{"formula": "orthorhombic Hf0.5Zr0.5O2 MIM structure (W(001) electrodes, O excess of 6.0 atoms/nm²)", "case": "Hf atom (bonded to 6 O at 2.02 to 2.71 Å and 1 N at 2.14 Å; bonded to the added N; 3.0 Å into the orthorhombic Hf0.5Zr0.5O2 from the electrode's outer plane that the polarization points away from) at N on O's site (1.3 Å outside the electrode's outer plane that the polarization points away from) in a stack", "xc": "DFT (r2SCAN)", "remark": "one small model of the interface; the stack has a lower, rebuilt form", "Bader charge of Hf (ground state) [e]": 2.67, "gain of electrons on the atom with a core hole (in the bands within about 1 eV of the Fermi level)": 0.22}
{"formula": "amorphous In-Zn-O with In:Zn = 5:1", "case": "O atom (bonded to 3 In and 1 Zn; 3.41 Å from the defect) at interstitial H (charge -1; as a hydroxyl; nearest metals Zn at 2.2 Å, In at 2.3 Å, In at 2.6 Å, In at 2.8 Å and In at 3.4 Å)", "xc": "DFT (r2SCAN)", "remark": "such values missed their lab check; a learned potential made the glass; it may ionize in a larger cell; metals trap two of the electrons, and in HSE06 such forms are almost never as stable as charge +1", "quadrupole coupling C_Q of ¹⁷O [MHz]": 2.32, "field-gradient asymmetry η": 0.64}
{"formula": "t-HfO2:Cr (P42/nmc) with 12.5% Cr on the cation sublattice and 3.12% charge-compensating V_O on the O sublattice", "case": "cell and ions relaxed to zero stress, single Hf28Cr4O62 SQS cell", "xc": "HSE06 on r2SCAN+rVV10 geometries", "remark": "the same calculation in r2SCAN+rVV10 missed its lab check; the tetragonal cell is distorted, and is tetragonal only on average", "energy relative to the polar Pca21 phase [meV per formula unit]": 3.3}
{"formula": "amorphous In-Ga-O with In:Ga = 1:2", "case": "O atom (neighbours Ga at 1.84 Å (which has 4 O), In at 2.10 Å (5 O), In at 2.12 Å (6 O); 3.93 Å from the defect) at an O vacancy holding one H (charge 0; as H on metal; the missing O was bonded to 1 In and 2 Ga; nearest metals Ga at 1.7 Å, Ga at 1.9 Å, Ga at 3.0 Å, Ga at 3.2 Å and In at 3.3 Å)", "xc": "DFT (r2SCAN)", "remark": "not checked against measurements; a learned potential made the glass; it may ionize in a larger cell; this form is never the stable one in HSE06", "isotropic ¹⁷O hyperfine coupling [MHz]": -55.0, "principal ¹⁷O hyperfine value (smallest in size) [MHz]": -47.1, "principal ¹⁷O hyperfine value (middle in size) [MHz]": -47.2, "principal ¹⁷O hyperfine value (largest in size) [MHz]": -70.8}
{"formula": "Cl-covered GaAs(110) at a coverage of 8.9 Cl atoms/nm², starting from the clean surface", "case": "removal of one surface atom as AsCl3(g), 1.35 nm² supercell", "xc": "r2SCAN+rVV10", "remark": "not checked against measurements; a rebuilt layer, which a real surface needn't reach; an upper bound", "removal energy (at the easiest site found, with any ligands taken from the surface) [eV]": 2.94}
{"formula": "MoP", "sg": "P-6m2", "case": "Ge migration by the vacancy mechanism, on Mo's site, paired with a vacancy of Mo", "xc": "PBEsol on r2SCAN geometries", "remark": "not checked against measurements; a structure wasn't relaxed in its final electronic state; an upper bound; activation energies built on it missed their lab check", "migration barrier (within the (001) plane) [eV]": 3.85, "upper bound on the migration barrier (in all three dimensions) [eV]": 4.91, "top of the highest hop in which the guest moves (above the lowest guest-vacancy pair) [eV]": 3.85}
{"formula": "(001)Si/Si4O5N2 structure", "case": "Si atom (bonded to 1 O at 1.65 Å, 2 N at 1.75 to 1.80 Å and 1 Si at 2.48 Å; 1.4 Å from the defect's centre; 3.8 Å into the amorphous Si4O5N2 from the interface) at an O vacancy (charge 0; 4.2 Å into the amorphous Si4O5N2 from the interface) in a stack", "xc": "r2SCAN ΔSCF on HSE06 geometries", "remark": "atoms' shifts narrowly missed their lab check; one small model of the interface; the frozen core made Si's shifts 12% too large in test molecules", "core-level Si 2p binding-energy shift (relative to the same atom without the defect) [eV]": -0.43}
{"formula": "one Si atom on free-standing graphene with a divacancy", "xc": "HSE06-D3(BJ) on r2SCAN+rVV10 geometries", "remark": "r2SCAN+rVV10 missed the one such barrier measured; partly strain, at r2SCAN+rVV10's lattice constant", "energy relative to an adatom on the pristine sheet (at the transition state for passing through) [eV]": -1.98}
{"formula": "clean p(2×2)-reconstructed Ge(100) surface with asymmetric dimers", "case": "gain peak (mostly the antisymmetric C-H stretch of CH3 bonded to Si) in the infrared difference spectrum (after less before, reacting groups only, field normal to the surface, 20 cm-1 line width) of the step SiMe3(NMe2) → SiMe3* + NMe2*, 1.3 nm² surface cell", "xc": "r2SCAN+rVV10", "remark": "the product may have lower forms", "harmonic wavenumber [cm-1]": 3083}
{"formula": "diffusion of the interstitial O along the coincidence interface of tetragonal MoSi2(110) with Si-terminated 3C-SiC(111)", "case": "4:9 heterointerface supercell, azimuthal angle 0.1°, misfit strain of -2% and -2.3% accommodated in SiC", "xc": "DFT (r2SCAN)", "remark": "this method missed its lab check; an idealized interface", "migration barrier (along [-111]) [eV]": 2.03, "migration barrier (in the plane, perpendicular to [-111]) [eV]": 2.03, "migration barrier in the easiest direction minus the bulk's [eV]": 1.17, "migration barrier in the easiest direction minus the bulk's, plus the segregation energy [eV]": -3.39}
{"formula": "hydroxylated monoclinic ZrO2(-111) surface (4.5 bridging OH/nm²)", "case": "F atom (bonded to Zr of the surface) of reacted CF2 (split into CHFO (with OH from the slab, on Zr) and F (on Zr)), surface concentration Γ = 0.75 nm⁻²", "xc": "r2SCAN ΔSCF on r2SCAN+rVV10 geometries", "remark": "its lab check passed, but had no case like this; other products may be lower", "core-level F 1s binding energy (from the vacuum level of the adsorbate-free surface, calibrated to one measured line) [eV]": 688.43}
{"formula": "reaction AlH3(N(CH3)3)* → AlH2(N(CH3)3)* + H* on Al-terminated Al3Ti(110) precovered with 10.0 Cl per nm²", "case": "supercell area of 1.4 nm²", "xc": "rev-vdW-DF2", "remark": "this method missed its lab check on clean surfaces' barriers; the layer has a lower arrangement that the search missed; the surface itself rearranges; the layer rearranges into a higher form than its reference, and a lower one may exist; may include a further rebuilding of the surface; any barrier to entering the layer is left out; no saddle, and the path may rise further", "energy of the proposed path's top relative to the gas-phase reactant [eV]": -0.71}
{"formula": "aqueous conversion of [Sn(C3H2O4)(OH)]⁻ (distorted trigonal pyramidal, singlet, ligand bound by 2 carboxyl O) to [Sn(C3H2O4)(OH)(H2O)]⁻ (trigonal pyramidal, singlet, ligand bound by 1 carboxyl O)", "case": "balanced by liquid water; ligand, in any protonation state: malonate", "xc": "LC-ωPBE-D3(BJ)/SMD//B3LYP-D4 with no outer waters", "remark": "not checked against measurements", "standard Gibbs energy change at 25 °C [kJ/mol]": 32.0}
{"formula": "Pd in place of one Zr atom 4.3 Å below the Si-terminated ZrSi2(021) surface", "case": "axes c < a < b", "xc": "BEEF-vdW on rescaled rev-vdW-DF2 geometries", "remark": "the same calculation in rev-vdW-DF2 missed its lab check on pure metals", "substitution energy (Pd taken from solid Pd, Zr returned to solid Zr) [eV]": 3.11, "segregation energy (from the like site 4.6 Å deep, negative if this site is favored) [eV]": 0.14}
{"formula": "(111)-oriented polar orthorhombic Hf0.5Zr0.5O2 (space group Pca2_1) between short-circuited (0001)-oriented ruthenium electrodes", "case": "6 cation planes thick, ordered alloy, hcp Ru strained to the oxide's in-plane lattice, abrupt single-domain model, P relative to fluorite (cubic), top Ru electrode with its interface plane replaced by Al, P toward the top interface", "xc": "r2SCAN+rVV10", "remark": "not checked against measurements", "out-of-plane polarization in the film's middle as a share of the bulk's [%]": 90}
{"formula": "the reaction CH3CH2CH2C* → CH3CH2CHC* + H* on Al/Cu-terminated θ-CuAl2(101)", "xc": "harmonic transition-state theory on rev-vdW-DF2", "remark": "this method missed its lab check on barriers", "log10 of the forward rate constant in s⁻¹ (200 °C)": 4.2, "log10 of the forward rate constant in s⁻¹ (300 °C)": 5.7, "log10 of the forward rate constant in s⁻¹ (400 °C)": 6.8, "log10 of the backward rate constant in s⁻¹ (300 °C, per site at unit coverages)": 4.5}